First-principles data

r2SCAN on r2SCAN+rVV10 geometries gives a free-standing (001) slab of polar orthorhombic (Pca21) Hf₀.₅Zr₀.₅O₂ with 6 cation layers (polar c axis, layer-by-layer Hf/Zr ordering, coverage of 1 H₂O on each face with 1 H⁺ relocated from the positive to the negative face, both per 26 Å²) (remark: not checked against measurements; rough, as the bare film leaves this phase) a total adsorption energy E_ads of H₂O per cell, referenced to the clean film (negative = exothermic) of -2.495 eV.
one-shot HSE06 on r2SCAN+rVV10 orbitals and geometries predicts that a free-standing (101) film of 8 cation layers cut from polar orthorhombic (Pca21) ZrO2 (polar axis c, 1×2 cell, with 3 × (OH⁻ added on the positive face and H⁺ added on the negative face) per 74 Å² cell) (remark: not checked against measurements; includes the effect of the field from its faces' net charge; the bare film is only metastable) has a H₂O uptake energy of the bare film, normalised to the number of charge pairs placed on its faces (negative if favourable) of -2.190 eV.
HSE06 on r2SCAN+rVV10 geometries predicts that a free-standing (011) slab of polar orthorhombic (Pca21) HfO₂ with 8 cation layers (polarization along c, 1 OH⁻ adsorbed on the positive surface and 1 H⁺ on the negative surface per 37 Å² cell) (remark: not checked against measurements; the bare film is only metastable) has a H₂O uptake energy of the bare film, normalised to the number of charge pairs placed on its faces (negative if favourable) of -2.761 eV.
one-shot HSE06 on r2SCAN+rVV10 orbitals and geometries gives a free-standing wurtzite (P6_3mc) AlN(0001) slab with 2 cation layers (2×2 slab, positive and negative faces covered with OH⁻ and H⁺, respectively, at 3 per 33 Å² each) (remark: not checked against measurements; it may have no barrier to the lower form; rough, as the bare film leaves this phase; only metastable) a H₂O uptake energy of the bare film, normalised to the number of charge pairs placed on its faces (negative if favourable) of -1.698 eV.